Simulation summary

When a sheet of Ti2Sn3Se10 (C2/m) (1 layer) is calculated with MS1 (remark: doubtful), the DOS within ~0.2 eV of E_F is 0.202 states/eV per atom.